Simulation summary

Compound & System & Functional & Remark & Result \\
\hline
low-density amorphous SiO$_{2}$ network & one He atom, single-cell bottleneck in a ring containing 8 silicon and 8 oxygen atoms, center-to-nearest-atom distance 2.31 Å in the pristine glass, closest approach 2.44 Å between He and O & r2SCAN+rVV10 & not checked against measurements; the glass is a bond-switching model & energy barrier for permeation from the gas phase to the highest saddle point on the most favourable path through the glass 0.11 eV; diffusion activation energy E$_{D}$ (maximum along the most favourable pathway through the glass, measured from the most stable site) 0.15 eV; zero-point energy correction to the permeation barrier 0.03 eV \\
amorphous carbon-doped silicon oxide (SiCOH) with a methyl/Si molar ratio of one third (represented by Si$_{30}$C$_{10}$O$_{55}$H$_{30}$) & one H2O molecule, at the migration bottleneck of one glass model, centred 1.13 Å from the nearest atom before gas insertion, tightest contact 1.84 Å from guest H to host O & PBE0-D3(BJ) on r2SCAN+rVV10 geometries & not checked against measurements; the glass is a bond-switching model & energy barrier for permeation from the gas phase to the highest saddle point on the most favourable path through the glass 0.14 eV; diffusion activation energy E$_{D}$ (maximum along the most favourable pathway through the glass, measured from the most stable site) 0.57 eV \\
Si$_{2}$N$_{2}$O (amorphous) & one H2 molecule & r2SCAN on r2SCAN+rVV10 geometries & not checked against measurements; a learned potential made the glass & median activation energy of permeability for 5 model cells (peak of the lowest-barrier path across the glass, gas-phase reference) 1.29 eV; energy barrier for diffusion along the easiest path through the glass (highest point minus lowest-energy site, median of 5 supercells) 1.24 eV \\
porous carbon-doped oxide (SiCOH) with a methyl-to-silicon ratio of 2:3 (Si$_{27}$C$_{18}$O$_{45}$H$_{54}$ supercell) & one triplet O2 molecule, at the migration bottleneck of one glass model, centred 2.62 Å from the nearest atom before gas insertion, tightest contact 2.75 Å from guest O to host H & r2SCAN+rVV10 & not checked against measurements; the glass is a bond-switching model; the search can miss sites where the gas takes an electron or reacts; a lower path may be missing; the top is approximate, as no saddle converged & energy barrier for permeation from the gas phase to the highest saddle point on the most favourable path through the glass -0.18 eV; diffusion activation energy E$_{D}$ (maximum along the most favourable pathway through the glass, measured from the most stable site) 0.04 eV; zero-point energy correction to the permeation barrier 0.01 eV \\
a-SiO_x with x = 1.75 (simulation cell: Si$_{40}$O$_{70}$) & one Ar atom, single-cell bottleneck in a ring containing 8 silicon and 7 oxygen atoms, center-to-nearest-atom distance 2.54 Å in the pristine glass, closest approach 2.77 Å between Ar and O & r2SCAN+rVV10 & not checked against measurements; the glass is a bond-switching model & energy barrier for permeation from the gas phase to the highest saddle point on the most favourable path through the glass 0.46 eV; diffusion activation energy E$_{D}$ (maximum along the most favourable pathway through the glass, measured from the most stable site) 0.74 eV; zero-point energy correction to the permeation barrier 0.02 eV \\
OSG network (SiCOH) of composition Si$_{32}$C$_{16}$O$_{48}$H$_{32}$ whose bridging units are 25% CH$_{2}$ & one Kr atom, migration bottleneck in a single cell, within a ring of 8 Si, 2 C and 6 O, nearest atom of the unperturbed glass 1.7 Å from the center, Kr–H the shortest contact at 2.77 Å & r2SCAN+rVV10 & not checked against measurements; the glass is a bond-switching model & energy barrier for permeation from the gas phase to the highest saddle point on the most favourable path through the glass 0.89 eV; diffusion activation energy E$_{D}$ (maximum along the most favourable pathway through the glass, measured from the most stable site) 1.15 eV; zero-point energy correction to the permeation barrier 0.01 eV \\
Si$_{42}$C$_{10}$O$_{64}$ model of amorphous silicon oxycarbide containing 9 at.% carbon and no hydrogen & one NH3 molecule, one amorphous cell, at its Si9C2O7 ring bottleneck, nearest atom 1.57 Å from the center in the gas-free matrix, minimum penetrant–matrix distance H–O 1.70 Å & PBE0-D3(BJ) on r2SCAN+rVV10 geometries & not checked against measurements; the glass is a bond-switching model; for the intact gas, which may also react with the glass & energy barrier for permeation from the gas phase to the highest saddle point on the most favourable path through the glass 1.68 eV; diffusion activation energy E$_{D}$ (maximum along the most favourable pathway through the glass, measured from the most stable site) 2.55 eV \\
amorphous SiOCN with 11% H (modelled as Si40O40N18C10H14) & one Cl2 molecule, at one cell's bottleneck, in a ring of 11 Si, 1 C, 3 N and 7 O atoms, centred 2.12 Å from the nearest atom of the undisturbed glass, closest contact Cl to H 2.46 Å & rev-vdW-DF2 on r2SCAN+rVV10 geometries & not checked against measurements; the glass is a bond-switching model; for the intact gas, which may also react with the glass & energy barrier for permeation from the gas phase to the highest saddle point on the most favourable path through the glass 0.46 eV; diffusion activation energy E$_{D}$ (maximum along the most favourable pathway through the glass, measured from the most stable site) 1.15 eV \\
amorphous TiO2 & one He atom, at one cell's bottleneck, centred 1.77 Å from the nearest atom of the undisturbed glass, closest contact He to O 2.03 Å & r2SCAN+rVV10 & not checked against measurements; a learned potential made the glass; what the saddle joins is unconfirmed; the barrier is only a lower bound for its path & energy barrier for permeation from the gas phase to the highest saddle point on the most favourable path through the glass 1.27 eV; diffusion activation energy E$_{D}$ (maximum along the most favourable pathway through the glass, measured from the most stable site) 1.14 eV; zero-point energy correction to the permeation barrier 0.07 eV \\
amorphous SiO$_{2}$ (OH/Si = 1/6, modeled as Si$_{36}$O$_{75}$H$_{6}$) & one HCl molecule, at the migration bottleneck of one glass model, centred 2.42 Å from the nearest atom before gas insertion, tightest contact 2.29 Å from guest H to host O & PBE0-D3(BJ) on r2SCAN+rVV10 geometries & not checked against measurements; the glass is a bond-switching model; a lower path may be missing & energy barrier for permeation from the gas phase to the highest saddle point on the most favourable path through the glass 0.34 eV; diffusion activation energy E$_{D}$ (maximum along the most favourable pathway through the glass, measured from the most stable site) 0.89 eV \\
fluorosilicate glass (SiOF) with 7% F (modelled as Si36F8O68) & one NH3 molecule, at one cell's bottleneck, centred 2.37 Å from the nearest atom of the undisturbed glass, closest contact H to F 1.89 Å & r2SCAN on r2SCAN+rVV10 geometries & not checked against measurements; the glass is a bond-switching model & energy barrier for permeation from the gas phase to the highest saddle point on the most favourable path through the glass 0.19 eV; diffusion activation energy E$_{D}$ (maximum along the most favourable pathway through the glass, measured from the most stable site) 0.63 eV \\
hydrogenated amorphous carbon (a-C:H, 36 at.% H, C$_{96}$H$_{54}$ cell) & one Ne atom, one simulation cell's bottleneck, ring of 21 C atoms, centered 1.44 Å from the closest atom of the pristine glass, closest contact Ne···H = 1.91 Å & PBE0-D3(BJ) on r2SCAN+rVV10 geometries & not checked against measurements; the glass is a bond-switching model & energy barrier for permeation from the gas phase to the highest saddle point on the most favourable path through the glass 0.75 eV; diffusion activation energy E$_{D}$ (maximum along the most favourable pathway through the glass, measured from the most stable site) 0.84 eV \\
borophosphosilicate glass with three B and two P to 14 Si (modelled as Si28B6P4O75) & one N2 molecule, at one cell's bottleneck, in a ring of 7 Si, 1 B, 3 P and 11 O atoms, centred 2.39 Å from the nearest atom of the undisturbed glass, closest contact N to O 2.58 Å & PBE0-D3(BJ) on r2SCAN+rVV10 geometries & not checked against measurements; the glass is a bond-switching model & energy barrier for permeation from the gas phase to the highest saddle point on the most favourable path through the glass 0.57 eV; diffusion activation energy E$_{D}$ (maximum along the most favourable pathway through the glass, measured from the most stable site) 0.80 eV \\
hydrogenated amorphous silicon carbonitride (a-SiCN:H, 39 at.% H, Si$_{36}$N$_{22}$C$_{28}$H$_{54}$ cell) & one NH3 molecule, at the migration bottleneck of one glass model, centred 1.9 Å from the nearest atom before gas insertion, tightest contact 2.02 Å from guest N to host H & r2SCAN+rVV10 & not checked against measurements; the glass is a bond-switching model & energy barrier for permeation from the gas phase to the highest saddle point on the most favourable path through the glass 0.21 eV; diffusion activation energy E$_{D}$ (maximum along the most favourable pathway through the glass, measured from the most stable site) 0.82 eV; zero-point energy correction to the permeation barrier 0.09 eV \\